DFT results

ordered CdSn$_{0.5}$Si$_{0.5}$P$_{2}$ [I$\bar{4}$] by DFT (PBEsol) => formation enthalpy -0.2 eV/atom
Sn$_{2}$MgO$_{3}$ [P4mm] by MACE-MPA-0 (machine-learned potential) (remark: doubtful: it includes the strain energy of another functional's geometry) => formation enthalpy -1.7 eV/atom
Ni3AgSn2Sb [Cm] by hybrid DFT (HSE06) => formation enthalpy -0.1 eV/atom
TiAlLiSe$_{4}$ [I$\bar{4}$] by SevenNet-l3i5+D3(BJ) (machine-learned potential) => formation enthalpy -0.9 eV/atom
Ta3TiCr2Pt2 [I4mm] by MACE-MPA-0 (machine-learned potential) => formation enthalpy -0.3 eV/atom
Pd$_{3}$Ti$_{3}$Si$_{2}$Ge [P$\bar{6}$] by hybrid DFT (HSE06) (remark: doubtful: it includes the strain energy of another functional's geometry) => formation enthalpy -0.9 eV/atom
Sn2Si2CGe3 [Cmm2] by SOGGA => formation enthalpy 0.3 eV/atom
TaAlPb$_{2}$O$_{6}$ [Fm$\bar{3}$m] by WC => formation enthalpy -2.3 eV/atom
AuRuY [Imma] by PET-OMat-S (machine-learned potential) => formation enthalpy -0.4 eV/atom
AlAu$_{2}$LaO$_{4}$ [C2/m] by SevenNet-l3i5 (machine-learned potential) => formation enthalpy -1.9 eV/atom
Pb$_{3}$ZnS$_{3}$Se [R3m] by LAK (remark: doubtful: it includes the strain energy of another functional's geometry) => formation enthalpy -0.6 eV/atom
Cr5Te4 [I4/m] by MACE-MPA-0 (machine-learned potential) => formation enthalpy 0.0 eV/atom